First-principles data

| formula | space group | method | computed band gap [eV] | experiment |
|---|---|---|---|---|
| AgAlGeTe4 | I-4 | HSE | 1.1 | - |
| Ca3FeRhO6 | R-3c, No. 167 | HSE | 2.9 | - |
| AgZn2InTe4 | I-42m, No. 121 | HSE | 1.5 | - |
| KLiZnS2 | I-4m2 | HSE | 3.7 | - |
| MgHgZn2Te4 | I-42m, No. 121 | HSE06 with spin-orbit coupling | 1.6 | - |
| Chevrel LiMo6Se8 | - | r²SCAN | 0.0 | band gap 0 eV (a metal, no gap) |
| Sr5Bi2Te2Se6 | P-3m1, No. 164 | HSE | 1.2 | - |
| Sr2AsI | R-3m | r2SCAN+rVV10 | 1.7 | - |
| Y3CoAl3 | Cmcm, No. 63 | r²SCAN | 0.0 | - |
| anti-Ruddlesden-Popper Ca4P2O | - | r²SCAN | 1.6 | - |
| YCdIn | P-3m1, No. 164 | r²SCAN | 0.0 | - |
| Ti4CrC4 | I4/m, No. 87 | r²SCAN | 0.0 | - |
| Te2Br2Cl2 | P1 | HSE | 2.0 | - |
| GaAsO4 | C2221, No. 20 | HSE | 5.4 | - |
| Mg2ScSbO6 | R3 | G0W0 with spin-orbit coupling | 6.2 | - |
| Nb3N2 | R-3c | HSE | 0.0 | - |